Calculated properties

r2SCAN meta-GGA run on AlTb2Ge3 in Pnma, orthorhombic finished: number of 5d electrons per terbium atom in filled states = 2.2, mean energy of the filled terbium 5d states measured from the Fermi level = -2.81 eV, number of 3p electrons per aluminum atom in filled states = 1.9, mean energy of the filled aluminum 3p states measured from the Fermi level = -4.76 eV, number of 4s electrons per germanium atom in filled states = 1.3, mean energy of the filled germanium 4s states measured from the Fermi level = -8.93 eV
r2SCAN meta-GGA run on CaSb2O9P2 in Pnma, orthorhombic finished: number of 5s electrons per antimony atom in filled states = 1.8, centre of gravity of the occupied Sb 5s states with respect to the top of the valence band = -6.32 eV, number of 5p electrons per antimony atom in filled states = 1.3, centre of gravity of the occupied Sb 5p states with respect to the top of the valence band = -5.11 eV, number of 3p electrons per phosphorus atom in filled states = 1.0, centre of gravity of the occupied P 3p states with respect to the top of the valence band = -6.06 eV
r2SCAN+rVV10 run on UIClF in R3m, rhombohedral finished: number of 3p electrons per chlorine atom in filled states = 5.4, centre of gravity of the occupied Cl 3p states with respect to the top of the valence band = -4.83 eV, number of 2p electrons per fluorine atom in filled states = 5.4, centre of gravity of the occupied F 2p states with respect to the top of the valence band = -7.43 eV
r2SCAN+rVV10 run on Mg4CsAsP2 in P4/mmm, tetragonal finished: number of 3p electrons per phosphorus atom in filled states = 4.9, centre of gravity of the occupied P 3p states with respect to the top of the valence band = -1.19 eV
r2SCAN meta-GGA run on Ti3GaC in Pmmn finished: number of 3d electrons per titanium atom in filled states = 2.8, mean energy of the filled titanium 3d states measured from the Fermi level = -1.83 eV, number of 4s electrons per gallium atom in filled states = 1.2, mean energy of the filled gallium 4s states measured from the Fermi level = -6.59 eV, number of 4p electrons per gallium atom in filled states = 2.6, mean energy of the filled gallium 4p states measured from the Fermi level = -2.36 eV
r2SCAN+rVV10 run on PtSr4AsO in I4mm, tetragonal finished: number of 2p electrons per oxygen atom in filled states = 5.4, mean energy of the filled oxygen 2p states measured from the Fermi level = -4.16 eV
r2SCAN meta-GGA run on Al2Hf3N in P4132, cubic finished: number of 5d electrons per hafnium atom in filled states = 2.9, mean energy of the filled hafnium 5d states measured from the Fermi level = -2.21 eV, number of 3p electrons per aluminum atom in filled states = 2.3, mean energy of the filled aluminum 3p states measured from the Fermi level = -2.98 eV, number of 2p electrons per nitrogen atom in filled states = 4.1, mean energy of the filled nitrogen 2p states measured from the Fermi level = -4.66 eV
r2SCAN+U run on NiSrF5 in P212121, orthorhombic finished: number of 3d electrons per nickel atom in filled states = 7.9, centre of gravity of the occupied Ni 3d states with respect to the top of the valence band = -3.33 eV, number of 2p electrons per fluorine atom in filled states = 5.7, centre of gravity of the occupied F 2p states with respect to the top of the valence band = -2.83 eV
r2SCAN meta-GGA run on PtRh5Ni2 in I4/mmm, tetragonal finished: number of 3d electrons per nickel atom in filled states = 8.7, mean energy of the filled nickel 3d states measured from the Fermi level = -2.25 eV, number of 4d electrons per rhodium atom in filled states = 8.2, mean energy of the filled rhodium 4d states measured from the Fermi level = -2.96 eV, number of 5d electrons per platinum atom in filled states = 8.9, mean energy of the filled platinum 5d states measured from the Fermi level = -4.10 eV
r2SCAN meta-GGA run on GaPd4Y2Si3 in P-4m2, tetragonal finished: number of 4p electrons per gallium atom in filled states = 2.3, mean energy of the filled gallium 4p states measured from the Fermi level = -3.48 eV, number of 3p electrons per silicon atom in filled states = 2.9, mean energy of the filled silicon 3p states measured from the Fermi level = -3.50 eV
r2SCAN meta-GGA run on Ga2InSr4 in R-3m, rhombohedral finished: number of 4p electrons per gallium atom in filled states = 3.0, mean energy of the filled gallium 4p states measured from the Fermi level = -1.03 eV
r2SCAN meta-GGA run on Al2PdMg in Cmcm, orthorhombic finished: number of 4d electrons per palladium atom in filled states = 9.4, mean energy of the filled palladium 4d states measured from the Fermi level = -4.22 eV, number of 3p electrons per aluminum atom in filled states = 2.5, mean energy of the filled aluminum 3p states measured from the Fermi level = -3.28 eV